Simulation summary

Compound; Space group; System; Theory; Remark; Energy of formation [eV]
theta-aluminum(III) oxide; -; neutral Al vacancy (6-fold site), supercell size: 30 atoms, chemical potential limit: O-rich; PBE+D3(BJ); doubtful: it includes the strain energy of another functional's geometry; 4.89
fcc copper; -; neutral H in an interstitial position, 27-atom simulation cell, with respect to the elemental phases; DFT (PBE); doubtful: it includes the strain energy of another functional's geometry; 0.67
protactinium(V) chloride; C2/c; neutral Cl vacancy (site 1 of 3), supercell size: 36 atoms, chemical potential limit: Pa-rich; rVV10; -; 0.06
scandium copper indium oxide ScCu2InO4; P-3m1; neutral In-on-Sc antisite, 32-atom simulation cell, with respect to the elemental phases; DFT (PBEsol); -; 5.27